| formula | space group | case | method | remark | result |
|---|---|---|---|---|---|
| Zr2Mo2CN3 | Imm2, No. 44 | uniaxial [010] strain of -0.5% | DFT (r2SCAN) | - | lattice constant a 3.026 Å; lattice constant b 11.47 Å; lattice constant c 5.259 Å; density 7.793 g/cm³; mean distance to the nearest neighbour 2.190 Å; shortest distance from C to its first shell of neighbours 2.118 Å |
| wolframite-type nickel molybdate | P2/c, No. 13 | under biaxial strain of -1% in the (001) plane | hybrid DFT (HSE06) | - | volume 10 Å³/atom |
| Ag3Sn2Sb | P4/mmm | on the lattice of Cu3Sn2Sb | DFT (LDA) | doubtful | density of states within about 0.2 eV of the Fermi level 0.355 states/eV per atom |
| NaAg3HfTe4 | P-43m, No. 215 | - | hybrid DFT (HSE06) | - | electron effective mass 1.07 m_e |
| CoNi2CuSn4 | P3m1, No. 156 | +3.38% [0001]/[11-20] shear strain | DFT-PBEsol | - | density of states within about 0.2 eV of the Fermi level 0.582 states/eV per atom; energy relative to the unstrained cell 4.539 meV/atom; shear stress 2.536 GPa |
| SrMgYTaO6 | F-43m, No. 216 | - | hybrid DFT (HSE06) | - | calculated smallest direct gap 4.695 eV; hole mass (harmonic mean over directions) 1.066 m_e |
| Mo8Ni | I4/mmm | - | DFT (LDA) | doubtful: it includes the strain energy of another functional's geometry | formation energy 0.1 eV/atom |
| LiAgTlAlS4 | I-4 | - | DFT-PBEsol | - | calculated smallest direct gap 1.095 eV |
| Ba2CuH6 | I4/mmm, No. 139 | - | TPSS | doubtful: it includes the strain energy of another functional's geometry | formation energy -0.3 eV/atom |
| BaSrTe2O8 | P-3m1, No. 164 | - | DFT-PBEsol | - | elastic constant C33 67.71 GPa; elastic constant C44 9.48 GPa; Poisson's ratio (Hill average) 0.395; longitudinal speed of sound in a polycrystal 3.786 km/s; transverse speed of sound in a polycrystal 1.576 km/s; elastic Debye temperature 194.4 K |
| SrMg6Zn4 | P-6m2, No. 187 | - | MACE-MPA-0 (machine-learned potential) | - | elastic constant C44 26.88 GPa; Poisson's ratio (Hill average) 0.269; longitudinal speed of sound in a polycrystal 4.375 km/s; transverse speed of sound in a polycrystal 2.458 km/s; elastic Debye temperature 292.6 K |
| Ru2CuAl6 | C2/m, No. 12 | C2/m configuration | optB88-vdW | doubtful: it includes the strain energy of another functional's geometry | energy relative to the Immm order -1.445 meV/atom |
| CoPt5Zn4 | P4/mmm, No. 123 | under biaxial strain of +1% in the (001) plane | DFT (r2SCAN) | - | lattice constant a 2.847 Å; lattice constant c 17.40 Å; density 15.25 g/cm³; mean distance to the nearest neighbour 2.657 Å; shortest distance from Pt to its first shell of neighbours 2.642 Å; longest distance from Pt to its first shell of neighbours 2.847 Å |
| Zr8Ir5RhPd2 | Cm, No. 8 | at the lattice parameters of Zr8Ir5RhCo2 | HISS | - | calculated band gap 0.0 eV |
| Sr2LaInTe4 | P2/m, No. 10 | - | TPSS | doubtful: it includes the strain energy of another functional's geometry | formation energy -1.4 eV/atom |
| LaRuPbSi | P21/m, No. 11 | uniaxial [010] strain of +2% | DFT-PBEsol | - | volume 22 Å³/atom |
| CrFeNi6 | P4/mmm | - | PET-OMat-S (machine-learned potential) | - | lowest optical phonon at the zone centre (negative if imaginary) 151.9 cm⁻¹ |
| Nb8Mn | I4/mmm, No. 139 | - | MACE-MPA-0 (machine-learned potential) | - | lowest optical phonon at the zone centre (negative if imaginary) 114.9 cm⁻¹ |
| VRh | Pmma | - | hybrid DFT (HSE06) | - | density of states within about 0.2 eV of the Fermi level 0.905 states/eV per atom; mean Fermi velocity 3.813 10⁵ m/s |
| C2ZnN2 | I-42d, No. 122 | external pressure of 8 GPa | optB88-vdW | - | calculated band gap 4.7 eV |
| Fe3SnSe2 | P63/mmc, No. 194 | - | r2SCAN+rVV10 | - | density of states within about 0.4 eV of the Fermi level 0.615 states/eV per atom; spin polarisation near the Fermi level -61.93 %; largest spin moment on one atom 3.018 μB; orbital moment of the most magnetic element 0.079 μB |
| WIr2Co | I4/mmm | - | DFT-PBEsol | - | volume 14 Å³/atom |
| lithium uranate | I4/mmm, No. 139 | - | rVV10+U | - | electron effective mass 2.18 m_e |
| Gd2Ni2In | P4/mbm, No. 127 | - | LDA+U+SOC | - | calculated band gap 0.0 eV |